{"compound": "low-cristobalite SiO₂ (101) facet terminated by single silanols at 4.9/nm²", "system": "N atom (in C12H33N4Ti; bonded to 2 C and Ti; N-C 1.45 to 1.46 Å, N-Ti 1.98 Å) of reacted Ti(NEtMe)4 (turned into C12H33N4Ti (with H from the slab, on O)), coverage = 0.61/nm2", "method": "PBEsol ΔSCF on r2SCAN+rVV10 geometries", "remark": "not checked against measurements; other products may be lower", "core-level N 1s binding-energy shift (relative to N bonded to 2 C and Ti in gaseous Ti(NEtMe)4) [eV]": -0.06}